DFT results

r²SCAN+rVV10 gives Cd-doped rock-salt MgO (4 Cd replacing Mg in 16 formula units) (single stress-free SQS cell, P1, axes apc ≤ bpc ≤ cpc) (remark: not checked against measurements; includes local shifts around the defects) a mean Mg polar displacement ⟨ua⟩ of 0.001 angstrom, an average polar shift of Mg in the b direction of 0.000 angstrom, a c component of the average Mg polar displacement of 0.000 angstrom and a formal-charge ionic polarization of 0.1 μC/cm2.

DFT-LDA gives rock-salt MgO with 2 Sc for Mg and 1 Mg vacancy in 16 formula units (lowest arrangement found, stress-free, space group Fmm2, pseudocubic axes a ≤ b ≤ c) (remark: not checked against measurements; includes local shifts around the defects) a mean Mg polar displacement ⟨ua⟩ of 0.007 angstrom, an average polar shift of Mg in the b direction of 0.007 angstrom, a c component of the average Mg polar displacement of 0.000 angstrom and a formal-charge ionic polarization of 0.2 μC/cm2.